DFT results

Task: estimate the vdW-DF-C09 result for Al2S5Zn2 (P-3m1).
Answer: formation enthalpy -1.13 eV atom⁻¹

Task: estimate the DFT-PBE result for Hg3S2Te (P3m1).
Answer: formation enthalpy -0.12 eV atom⁻¹

Task: estimate the DFT-r2SCAN result for ClKO3 (Pnma) (remark: doubtful: it includes the strain energy of another functional's geometry).
Answer: formation enthalpy -0.83 eV atom⁻¹
Experiment gives ClKO3 (P21/m) a formation enthalpy of -93.5 kcal/mol (298 K).

Task: estimate the SevenNet-l3i5+D3(BJ) (machine-learned potential) result for ordered PbZr0.5Ti0.5O3 (R3m).
Answer: formation enthalpy -2.42 eV atom⁻¹

Q: What does DFT (LDA) give for ordered W0.5Mo0.5Te2 (Pm)?
A: The formation enthalpy is -0.14 eV atom⁻¹.

Task: estimate the DFT-PBEsol result for Hf2O7SSi2 (Cm) (remark: doubtful: it includes the strain energy of another functional's geometry).
Answer: formation enthalpy -2.90 eV atom⁻¹

Q: What does PBE+D3(BJ) give for CaPb2 (P6_3/mmc) (remark: doubtful: it includes the strain energy of another functional's geometry)?
A: The formation enthalpy is -0.33 eV atom⁻¹.

Q: What does PET-MAD-S 1.6 (machine-learned potential) give for As2Sc2Te3 (R-3m) (remark: doubtful: it includes the strain energy of another functional's geometry)?
A: The formation enthalpy is -0.09 eV atom⁻¹.